DFT results

## Sc3FeO (Pm-3m)
LDA results
magnetization M: 0.23 μ_B/atom

## W4NbC5 (Amm2)
PBEsol results
ΔEf: -0.23 eV/atom

## PtS (P42/mmc), biaxially strained by -4.5% in the (100) plane
M11 results
calculated direct gap Eg,dir: 6.314 eV
experimental value: unstrained PtS (P42/mmc): optical gap 0.8 eV (300 K, direct)

## MgCd3S2Se2 (R3m), at 6 GPa
HSE06 results
calculated band-gap energy: 1.98 eV